## InGaZnO<sub>4</sub> in the amorphous phase, In atom (bonded to 5 O; to 6 O without the defect; 3.52 Å from the defect) at interstitial H (charge -1; as H on metal; nearest metals Ga at 1.8 Å, In at 1.9 Å, Ga at 2.7 Å, Zn at 3.0 Å and In at 3.1 Å)
LAK on r2SCAN geometries results
remark: such values missed their lab check, which had only other elements; a learned potential made the glass; usually not the lowest form at this charge
quadrupole coupling C_Q of ¹¹⁵In: 291 MHz